Computed values

At the MACE-MPA-0 (machine-learned potential) level, Na₂RbCsS₂ [P4mm, No. 99] shows an average volume per atom of 30.1 Å³ per atom.

According to HSE06, the (010) surface plane of SnCd₂Cs₂Te₄ [C2/m, No. 12] (slab thickness = 9.3 Å) has a theoretical energy band gap of 1.84 eV.